Calculated properties

| Crystal | Space group | System | Functional | Result |
|---|---|---|---|---|
| cubic lithium oxide | Fm-3m, cubic | -0.5% [001] uniaxial strain | PBEsol | lowest optical phonon at the zone centre (negative if imaginary) 454.1 cm⁻¹; mean lattice thermal conductivity at 300 K 21.37 W/(m K); lattice thermal conductivity across the c axis at 300 K 21.54 W/(m K); lattice thermal conductivity along the c axis at 300 K 21.03 W/(m K); mean lattice thermal conductivity at 300 K with a single isotope of each element 22.11 W/(m K) |
| hexagonal ordered SnSe1.5Te0.5 | P-6m2, hexagonal | - | r2SCAN+rVV10 | lowest optical phonon at the zone centre (negative if imaginary) -53.40 cm⁻¹ |
| trigonal ordered Mg0.75Cd0.25O | P3m1, trigonal | - | SevenNet-l3i5+D3(BJ) (machine-learned potential) | lowest optical phonon at the zone centre (negative if imaginary) 57.97 cm⁻¹ |
| changchengite (IrBiS) | - | - | r2SCAN | lowest optical phonon at the zone centre (negative if imaginary) 85.16 cm⁻¹; mean lattice thermal conductivity at 300 K 15.54 W/(m K); mean lattice thermal conductivity at 300 K with a single isotope of each element 15.63 W/(m K) |